Computed values

Mg2Cd2ZnS5 [Cm] / HSE06 / computed smallest valence-to-conduction band gap at the same k-point: 3.063 eV